First-principles data

Formula  Case  Theory  d_min(N–Mo), adsorbate N to surface Mo [Å]  Nitrogen–hydrogen bond length in the adsorbate [Å]  N–N bond length in the adsorbate [Å]
N₂H₄ adsorbed on the Mo(110) surface precovered with 12.5 × 10^14 NH/cm²  simulation cell of 1.12 nm² in the surface plane  rev-vdW-DF2  2.34  1.03  1.47